{"compound": "the reaction CNH2* → CNH* + H* on Mo(111)", "method": "rev-vdW-DF2", "r(N···H) of the scissile bond in the transition structure [Å]": 1.45, "rigid-slab imaginary frequency at the first-order saddle point, given as a positive number [cm-1]": 1427, "net QTAIM charge on the adsorbate in the transition state [e]": -1.22, "ZPE difference between transition state and initial state [eV]": -0.25}
{"compound": "reaction Ta((CH3)3CNH)(NH2)* → Ta((CH3)3CNH)(NH)* + H* on N-terminated ε-TaN(10-11)", "method": "rev-vdW-DF2", "r(N···H) of the scissile bond in the transition structure [Å]": 1.42, "rigid-slab imaginary frequency at the first-order saddle point, given as a positive number [cm-1]": 1302, "net QTAIM charge on the adsorbate in the transition state [e]": 0.14, "ZPE difference between transition state and initial state [eV]": -0.22}
{"compound": "MoO(NH3)Cl4* → MoO(HCl)(NH2)Cl3* on the Mo/N-terminated β-Mo2N(001) surface", "method": "rev-vdW-DF2", "r(N···H) of the scissile bond in the transition structure [Å]": 1.63, "Cl-H separation at the saddle point for the nascent bond [Å]": 1.40, "rigid-slab imaginary frequency at the first-order saddle point, given as a positive number [cm-1]": 142, "net QTAIM charge on the adsorbate in the transition state [e]": -2.01, "ZPE difference between transition state and initial state [eV]": -0.16}
{"compound": "Ti(NH3)Br2* → Ti(NH2)Br2* + H* on N/Ti-terminated TiN(100)", "method": "rev-vdW-DF2", "r(N···H) of the scissile bond in the transition structure [Å]": 1.35, "rigid-slab imaginary frequency at the first-order saddle point, given as a positive number [cm-1]": 1333, "net QTAIM charge on the adsorbate in the transition state [e]": 0.08, "ZPE difference between transition state and initial state [eV]": -0.15}